We ran r²SCAN+rVV10 on CsAg2ClF2 [P21/m] and found that its theoretical band gap is 2.05 eV.
We ran HSE06 on rhombohedral PuEuN2 [R-3m, #166] and found that its theoretical band gap in one spin channel is 2.29 eV.
When monoclinic Ge2ON2 [Cc, #9] is calculated with r2SCAN, the electron effective mass is 0.33 m_e.
When KOH·H2O [P21/c] is calculated with r²SCAN shifted to the HSE06 gap, the E_onset (direct absorption, α = 1/μm) is 6.75 eV, the theoretical absorption onset relative to the band gap is 0.45 eV, the E_onset (direct absorption, α = 10/μm) is 7.65 eV, the direct absorption coefficient at 589 nm is 0.00 per μm and the ideal solar cell efficiency for a 0.5 μm thick absorber with direct absorption only is 0.0 %.
We ran r2SCAN on Han purple (BaCuSi2O6) [I4/mmm, #139] and found that its average Bader volume of Ba is 24.9 Å3, its average Bader volume of Cu is 12.1 Å3, its average Bader volume of Si is 2.8 Å3 and its average Bader volume of O is 15.9 Å3.
When rhombohedral Co9MnWV [R3m, #160] is calculated with r2SCAN, the principal EFG component Vzz at the V site is -1.28 ×10²¹ V/m², the EFG asymmetry parameter η at the V site is 0.00, the modulus of the vanadium nuclear quadrupole coupling e²Qq/h is 1.60 MHz, the highest V NQR frequency is 0.344 MHz, the principal EFG component Vzz at the W site is -7.86 ×10²¹ V/m² and the EFG asymmetry parameter η at the W site is 0.00.
We ran r2SCAN on Sc4BBi2 [I4/mmm] and found that its Sc 3d orbital occupancy per atom is 1.8, its EF-referenced center of mass of the occupied Sc 3d partial DOS is -2.26 eV, its B 2p orbital occupancy per atom is 2.8, its EF-referenced center of mass of the occupied B 2p partial DOS is -2.19 eV, its Bi 6s orbital occupancy per atom is 1.7 and its EF-referenced center of mass of the occupied Bi 6s partial DOS is -11.62 eV.
When orthorhombic PuZnTlS3 [Cmcm, #63] is calculated with r²SCAN+rVV10 shifted to the HSE06 gap, the static index of refraction (electronic only) is 2.38, the optical permittivity ε_opt is 5.65, the index of refraction n for 589 nm light is 2.50, the Δn(λ → ∞) is 0.164, the Δn at 589 nm is 0.233 and the E_onset (direct absorption, α = 1/μm) is 2.88 eV.
When cubic ZnRh2Mn [Fm-3m, #225] is calculated with r2SCAN, the Re(ε) at 633 nm is -0.88 and the imaginary part of the relative permittivity at 633 nm is 23.
When MnAl2Te4 [P-42m] is calculated with r²SCAN+rVV10, the ΔE_hull is 10 meV/atom, the E_coh per atom is 3.53 eV atom⁻¹, the theoretical density is 4.70 g/cm^3 and the E_form (SOC) is -0.529 eV atom⁻¹.
When monoclinic Y6SiP2Te3 [C2/m, #12] is calculated with r²SCAN+rVV10, the unscreened intraband plasma energy is 3.61 eV, the lowest of the three principal unscreened plasma energies is 2.72 eV, the first (lowest) plasmon energy is 16.07 eV, the solar-weighted absorptance of an optically thick sample is 64 %, the T_vis of a 10 nm film is 49 % and the hyperbolic bandwidth is 0.26 eV.
When orthorhombic MgY3C3 [Pmma, #51] is calculated with r²SCAN+rVV10, the CIELAB lightness is 63, the colour parameter a* is 5, the CIELAB yellow-blue coordinate b* is -4 and the C*ab is 6.
We ran r2SCAN on tetragonal Zn4CsP3 [P4/mmm, #123] and found that its Pugh's ratio B/G is 1.55, its longitudinal sound velocity vL is 4.14 km s⁻¹, its transverse elastic wave velocity vt is 2.44 km s⁻¹, its average speed of sound is 2.71 km s⁻¹, its θ_Debye is 290 K and its lower limit of lattice thermal conductivity is 0.65 W/m-K.
We ran r2SCAN on Y2RhGa [P21/m] and found that its ε2 at 0.5 eV excluding the intraband (Drude) term is 63, its ε2 at 0.75 eV excluding the intraband (Drude) term is 50, its ε2 at 1 eV excluding the intraband (Drude) term is 39, its ε2 at 1.25 eV excluding the intraband (Drude) term is 26, its ε2 at 1.5 eV excluding the intraband (Drude) term is 17 and its ε2 at 2 eV excluding the intraband (Drude) term is 15.
We ran r2SCAN on the 99Ru Mössbauer parameters of tetragonal RuPaAsH [P4/nmm, #129] and found that its Ru IS vs. Ru metal is -0.49 mm/s, its Ru Mössbauer quadrupole coupling constant e²qQ is -0.12 mm/s, its principal EFG component Vzz at the Ru site is -1.53 ×10²¹ V/m² and its EFG asymmetry parameter η at the Ru site is 0.00.
When monoclinic AlInAu3Ca [C2/c, #15] is calculated with r2SCAN, the avg. Bader charge (Ca) is 1.45 e, the avg. Bader charge (Au) is -1.30 e, the avg. Bader charge (In) is 0.56 e and the avg. Bader charge (Al) is 1.89 e.
When Sr2Ni4InAs3 [P-4m2] is calculated with r2SCAN, the hyperbolic bandwidth is 0.00 eV and the mean imaginary part of the interband dielectric function from 800 to 2500 nm is 25.
When orthorhombic SnPd3Ca [Cmcm, #63] is calculated with r2SCAN, the principal EFG component Vzz at the Ca site is 1.84 ×10²¹ V/m², the EFG asymmetry parameter η at the Ca site is 0.46, the modulus of the calcium nuclear quadrupole coupling e²Qq/h is 1.82 MHz, the highest Ca NQR frequency is 0.381 MHz, the principal EFG component Vzz at the Sn site is -15.0 ×10²¹ V/m² and the EFG asymmetry parameter η at the Sn site is 0.47.
When La4RhAl [F-43m] is calculated with r2SCAN, the average volume per atom is 29.3 Å^3/atom.
When tetragonal Ir2SrBaSi2 [P4mm, #99] is calculated with r²SCAN+rVV10, the shortest Ir–Si bond length is 2.38 Å, the shortest Sr–Si bond length is 3.23 Å and the shortest Ba–Si bond length is 3.36 Å.
When monoclinic MnRa2Br6 [P2_1/c, #14] is calculated with r²SCAN+U+rVV10, the average volume per atom is 33.6 Å^3/atom.
We ran r2SCAN on tetragonal CaSr4Si3 [I4/mcm, #140] and found that its avg. Bader charge (Sr) is 1.27 e, its avg. Bader charge (Ca) is 1.30 e and its avg. Bader charge (Si) is -2.13 e.
We ran r2SCAN on La2FeIr4Ge3 [P-4m2] and found that its avg. Bader charge (La) is 1.62 e, its avg. Bader charge (Fe) is 0.53 e, its avg. Bader charge (Ir) is -1.12 e and its avg. Bader charge (Ge) is 0.24 e.
When Sc2Mg2Cu2AgZn [P-4m2] is calculated with r2SCAN, the modulus of the magnesium nuclear quadrupole coupling e²Qq/h is 0.448 MHz, the highest Mg NQR frequency is 0.119 MHz, the principal EFG component Vzz at the Ag site is -0.03 ×10²¹ V/m² and the principal EFG component Vzz at the Zn site is -0.02 ×10²¹ V/m².